Simulation summary

According to RPBE//rev-vdW-DF2, the reaction Al(EtCp)Cl* → AlCl* + (EtCp)* on Al-terminated NiAl(100) (remark: an adsorbate's ring lies on the surface, and has nearly left its metal; the barrier may be far too high, as the path may not begin at the reactant's lowest pose; no saddle, as the path falls straight to the products) has an energy of the proposed path's top above the adsorbed reactant of 0.06 eV.
According to optB88-vdW//rev-vdW-DF2, Co(CO)₃(NO)(ads) → Co(CO)₂(NO)(ads) + CO(ads) on Co(0001) (remark: the same calculation in rev-vdW-DF2 missed its lab check; a ligand is bound by another atom than usual; the barrier may be far too high, as the top wasn't joined to the reactant; it probably has a faster way to split; no saddle, as the path falls straight to the products) has an energy of the proposed path's top above the adsorbed reactant of 0.32 eV.